We ran HSE06 hybrid DFT on the gallium-zinc pair ($\mathrm{Ga_{i}}$–$\mathrm{Zn_{Ga}}$) in wurtzite GaN (remark: Zn_Ga–Ga_i(+2) has rearranged away from the named sites) and found that its binding energy (positive if they attract) (Fermi level at the valence band's top) is 3.13 eV and its binding energy (positive if they attract) (Fermi level at mid-gap) is 3.47 eV. When the carbon-aluminum pair ($\mathrm{C_{i}}$–$\mathrm{Al_{C}}$) in cubic diamond (C) is calculated with HSE06 hybrid DFT, the binding energy (positive if they attract) (Al_C(-1) + C_i(+1) → Al_C–C_i(0)) is 2.86 eV, the binding energy (positive if they attract) (Al_C(-1) + C_i(0) → Al_C–C_i(-1)) is 1.46 eV and the binding energy (positive if they attract) (Al_C(-1) + C_i(-1) → Al_C–C_i(-2)) is 1.72 eV.